Simulation summary

Within a mean-field microkinetic model on rev-vdW-DF2 (worse than guessing on published processes), thermal ALD of Ir on Ir(100) from Ir(CH2CHCHCH2)Cp, then H2O (doses: 10 Pa for 2 s then 100 Pa for 10 s, with 5 s purges) (remark: this model missed its lab check; the model has no sink for the precursor's carbon, so any that stays limits growth; no growth of Ir; that may be false, as this functional puts deposition too far uphill) is found to have a net Ir growth per cycle (200 °C) of 0.052 atoms/nm².